An Al interstitial in tetragonal Al3Ru2 (I4/mmm) was studied in RPBE + transition-state theory with r2SCAN vibrations (remark: the same calculation in r2SCAN missed its lab check on diffusion in compounds; a lower path may exist; uses lower magnetic states in which it wasn't relaxed), where its log10 of the defect diffusion coefficient along the c axis in cm²/s at 300 °C equals -16.9.